{"formula": "a-Si3N4 slab terminated by NH2 (4.3 nm⁻²) and NH (4.3 nm⁻²)", "case": "reaction N-H* + CoCp2 → N-Co(C5H5)* + CpH (CoCp2 = bis(cyclopentadienyl)cobalt), 1.16 nm² cell", "xc": "r²SCAN+rVV10", "remark": "its edge-sharing tetrahedra may be unusually reactive; its electronic state is in doubt; one patch of a glass that a learned potential made; the slab has a lower form", "r(Co–N) for the bond formed, product structure [Å]": 1.83}